Simulation summary

| crystal | symmetry | case | method | remark | result |
|---|---|---|---|---|---|
| gallium monophosphide | F-43m | zinc on the gallium sublattice at the Ga-core Lomer dislocation, Burgers vector 1/2⟨110⟩, line along ⟨110⟩, glide plane (001), core structure: 5/7 ring, one defect per 15.4 Å of line | HSE06 on r2SCAN geometries | not checked against measurements; the crystal between the cell's cores is strongly sheared | thermodynamically stable defect charge state at the core, midgap Fermi level -1 e; most stable charge state in the bulk with the Fermi level at mid-gap -1 e |
| single Mo adatom on the Cu_0.75Cr_0.25 top layer of Cu(100) | - | - | transition-state theory on r2SCAN+rVV10 with PBEsol's prefactor | not checked against measurements; the program warned about an electronic state; functionals disagree on its spin; the added element's arrangement is assumed; the prefactor is assumed, and may be tenfold off | adatom-surface atom exchange rate per path at 25 °C 170 s⁻¹; adatom-surface atom exchange rate per path at 100 °C 25000 s⁻¹; adatom-surface atom exchange rate per path at 250 °C 7.2e+06 s⁻¹; adatom-surface atom exchange rate per path at 400 °C 1.7e+08 s⁻¹ |
| reaction Ru(Me-amd)2(CO)2* → Ru(CH3NC(CH3)NCH2)(Me-amd)(CO)2* + H* on Al-terminated RuAl(100) | - | Me-amd: N,N'-dimethylacetamidinate | harmonic transition-state theory on r2SCAN+rVV10//rev-vdW-DF2 | the same calculation in rev-vdW-DF2 missed its lab check on barriers | log10 of the reactive sticking coefficient at 300 °C -2.9 |
| amorphous In-Ga oxide (In:Ga = 1:5) | - | O atom (bonded to 2 In and 2 Ga at 1.96 to 2.35 Å), defect-free, quenched sample 4 | DFT-r2SCAN | such values missed their lab check; a learned potential made the glass | oxygen-17 quadrupolar coupling C_Q 3.35 MHz; asymmetry η_Q of the quadrupole coupling tensor 0.53 |